Computed values

* Ba2S3 (I41md), uniaxial [001] strain of +3%: DFT-PBEsol (remark: without LO-TO splitting) maximum zone-center phonon frequency (no LO-TO splitting) 471 cm⁻¹